Calculated properties

When a nanosheet of Ga₂TeSe in P3m1 (layer count 4) is calculated with HSE06@PBE (remark: doubtful), the VBM depth below vacuum is 4.55 eV.
We ran HSE06@PBE on a nanosheet of ZrMo₂O₈ in P-3m1 (1-layer) and found that its VBM depth below vacuum is 9.99 eV.